DFT results

## Ba3La6CoNi2 (P-31m, #162)
MACE-MPA-0 (machine-learned potential) results
E_form: -0.1 eV atom⁻¹

## RuTi3Al4 (P4/mmm, #123)
hybrid DFT (HSE06) results
E_form: -0.5 eV atom⁻¹